Computed values

Experiment gives Au (Fm-3m) a plasma energy of 9.01 eV (unscreened Drude value).
Task: estimate the r2SCAN meta-GGA result for tetragonal Au in I4/mmm.
Answer: unscreened Drude plasma energy 9.24 eV, smallest principal value of unscreened ħω_p 9.12 eV, interband threshold energy E<sub>ib</sub> 1.83 eV, −Re(ε)/Im(ε) at a wavelength of 633 nm 2.3, solar absorptance of an opaque sample 20 % and luminous transmittance T<sub>lum</sub> for a 10 nm thin film 49 %

Task: estimate the r2SCAN meta-GGA result for orthorhombic MoCrB in Pnma.
Answer: electric field gradient V<sub>zz</sub> at Mo 2.67 ×10²¹ V/m², η<sub>Q</sub>(Mo) 0.46, magnitude of the Mo quadrupole coupling constant 1.42 MHz, maximum molybdenum nuclear quadrupole resonance (NQR) frequency 0.411 MHz, electric field gradient V<sub>zz</sub> at Cr 2.07 ×10²¹ V/m² and η<sub>Q</sub>(Cr) 0.30

Q: What does r²SCAN+rVV10 give for tetragonal Zn<sub>2</sub>AuGaTe<sub>4</sub> in I-42m?
A: The shortest Ga–Te distance is 2.63 Å, the shortest Zn–Te distance is 2.64 Å and the shortest Au–Te distance is 2.71 Å.

Q: What does r²SCAN+U+rVV10 give for InSnVBr6 in P312?
A: The shortest V–Br distance is 2.62 Å, the shortest Sn–Br distance is 2.82 Å and the shortest In–Br distance is 3.17 Å.

Task: estimate the r²SCAN+rVV10 result for Cs<sub>4</sub>CuSb<sub>2</sub>Cl<sub>12</sub> layered double perovskite.
Answer: effective hole mass parallel to b 0.57 m0, m<sub>h</sub>* (9° from a) 1.5 m0 and effective mass of holes at 9° to the ab-plane normal 3.9 m0

Q: What does r²SCAN+U give for monoclinic LiAgCoCl<sub>6</sub> in C2/c?
A: The electric field gradient V<sub>zz</sub> at Co is 8.49 ×10²¹ V/m², the η<sub>Q</sub>(Co) is 0.28, the magnitude of the Co quadrupole coupling constant is 86.2 MHz and the maximum cobalt nuclear quadrupole resonance (NQR) frequency is 18.3 MHz.

Q: What does r²SCAN+SOC give for monoclinic Bi<sub>2</sub>O<sub>2</sub>Se in C2/c?
A: The energy separation of the spin-split valence bands is 0.00 meV, the valence-band spin-splitting strength α<sub>v</sub> is 0.00 eV Å, the conduction-electron spin splitting is 0.00 meV and the conduction-band spin-splitting coefficient α is 0.00 eV Å.

Q: What does r2SCAN meta-GGA give for orthorhombic Mg<sub>2</sub>Ni<sub>2</sub>Ga in Immm?
A: The real part of the relative permittivity at 633 nm is -2.6 and the imaginary part of the dielectric function at 633 nm is 16.

Task: estimate the r²SCAN+rVV10 result for monoclinic C<sub>12</sub>H<sub>16</sub>Br<sub>2</sub>N<sub>2</sub>Na<sub>2</sub>O<sub>7</sub>S<sub>2</sub> in C2.
Answer: ΔE<sub>f</sub> -0.4 eV/atom

Task: estimate the r²SCAN+U result for tetragonal MnTi<sub>2</sub>O<sub>4</sub> in I4<sub>1</sub>/a.
Answer: magnitude of the Ti quadrupole coupling constant 26.0 MHz, maximum titanium nuclear quadrupole resonance (NQR) frequency 5.54 MHz, electric field gradient V<sub>zz</sub> at O 1.49 ×10²¹ V/m², η<sub>Q</sub>(O) 0.65, magnitude of the O quadrupole coupling constant 0.925 MHz and maximum oxygen nuclear quadrupole resonance (NQR) frequency 0.259 MHz

Task: estimate the r²SCAN+SOC result for tetragonal Ti<sub>8</sub>MnCu<sub>3</sub> in P4/mmm.
Answer: spin magnetisation 0.19 T

Task: estimate the r2SCAN meta-GGA result for monoclinic Ni<sub>2</sub>Pt in C2/m.
Answer: d<sub>NN</sub>(Ni–Ni) 2.43 Å and shortest Ni–Pt distance 2.55 Å